DFT results

1. oxygen-vacancy–hydrogen complex near the amorphous SiO$_2$/amorphous InGaZnO$_4$ interface (model no. 2), 0.5 Å from interface 2 on the amorphous SiO$_2$ side: HSE06 (remark: one site in one model; the passivant doesn't stay bonded at the defect; its depth differs with its charge) net magnetic moment (spin only) in charge state +3 0.00 μB, nearest-neighbor distance of the H atom, to O, charge state +3 0.961 Å, IAO charge of the H atom, charge state +3 0.40 e